Simulation summary

DFT-LDA gives Bi2Se3 (Pnma) (remark: doubtful) a hole eff. mass (directional harmonic avg.) of 0.329 m0. In the lab, Bi2Se3 (R-3m) shows a hole mass of 0.25 m_e (density-of-states, from transport). revPBE gives Ag (remark: doubtful: it includes the strain energy of another functional's geometry) an energy per atom referenced to the P63/mmc structure of 1.76 meV/atom.